Calculated properties

At the BEEF-vdW level, a (100)-oriented IrBiSe surface (P2<sub>1</sub>/c, monoclinic) (12.7 Å thick layer) shows an E<sub>vac</sub> − E<sub>VBM</sub> of 4.53 eV.
At the r2SCAN+rVV10 level, an isolated sheet of NiO<sub>2</sub> (P6<sub>3</sub>mc, hexagonal) (2-layer) shows a cleavage energy E<sub>cl</sub> of 0.40 J m⁻².
According to DFT-HSE06, HfAuIn (F-43m, cubic) has a theoretical max. energy gap near E<sub>F</sub> of 0.654 eV and a theoretical HOMO-LUMO gap of 0.654 eV.
At the HSEsol+SOC level, a (110)-oriented Sc<sub>3</sub>HfCu<sub>2</sub> surface (P4/mmm, tetragonal) (6.8 Å thick layer) shows a theoretical electronic band gap of 0.00 eV.
According to optB88-vdW, a (110)-oriented Mg<sub>3</sub>Sc<sub>4</sub>Hf surface (P4/mmm, tetragonal) (4.5 Å thick layer) has a DOS within ~0.2 eV of E<sub>F</sub> of 1.253 states/eV per atom.
At the DFT-r2SCAN level, iridium-site bismuth in Cr3Ir (Pm-3n, cubic) (1 out of 8) shows a substitution energy E<sub>sub</sub> of 2.98 eV.
At the DFT-PBEsol level, La2NiGa10 (I4/mmm) shows a volume of 18.5 Å^3/atom.
According to DFT-r2SCAN, a (11-20)-oriented Y<sub>2</sub>PTe surface (R-3m, rhombohedral) (8.1 Å thick layer) has a DOS within ~0.2 eV of E<sub>F</sub> of 0.480 states/eV per atom.
At the DFT-r2SCAN level, RhCu<sub>3</sub> (I4/mmm, tetragonal) shows a cell parameter a of 3.686 Å and a c-axis length of 7.152 Å.
At the PBEsol+DMFT level, Zr at the Ti position (ZrTi) in inverse spinel Co<sub>2</sub>TiO<sub>4</sub> (Imma, orthorhombic) (substitution level 1/4) (remark: not the ground state) shows a largest long-lived d-shell local moment in the paramagnetic state of 2.863 μ_B and a maximum equal-time d-shell moment of 2.889 μ_B.
According to DFT (LDA), an isolated sheet of SiBiTe<sub>3</sub> (R-3, rhombohedral) (3-layer) has an E<sub>vac</sub> − E<sub>VBM</sub> of 5.03 eV.
According to rev-vdW-DF2, an isolated sheet of Ta<sub>5</sub>Se<sub>2</sub> (I4/mmm, tetragonal) (1-layer) has a DOS within ~0.2 eV of E<sub>F</sub> of 0.681 states/eV per atom.
At the r2SCAN+D4+SOC level, the (11-20) surface of LiSrZnF6 (P312) (10.3 Å film) shows a DOS within ~0.2 eV of E<sub>F</sub> of 0.918 states/eV per atom.
At the DFT-r2SCAN level, Cr at the Mo position (CrMo) in Nb<sub>4</sub>MoSi<sub>3</sub> (C2/c, monoclinic) (substitution level 1/4) shows a substitution energy E<sub>sub</sub> of 0.48 eV.
According to TM, InGaS<sub>2</sub>Se (Cm, monoclinic) has a hole effective mass (harmonic mean over directions) of 0.938 m₀.
At the vdW-DF3-opt1 level, ZrTa<sub>5</sub>Nb<sub>4</sub> (P4/mmm, tetragonal) shows a DOS within ~0.2 eV of E<sub>F</sub> of 1.460 states/eV per atom.